First-principles data

## wurtzite aluminium nitride, nearest-neighbor B_Al–B_Al pair, charge -1, spin 1/2, about C1 symmetry, nucleus: Al with 4 N at 1.88 to 1.93 Å, 2.47 Å from the atom with the most spin
r2SCAN on HSE06 geometries results
remark: this charge is never the stable one; the isotropic part lacks core polarization
isotropic ²⁷Al hyperfine coupling a: -11.6 MHz
axial ²⁷Al hyperfine coupling b (A∥ = a + 2b): 5.64 MHz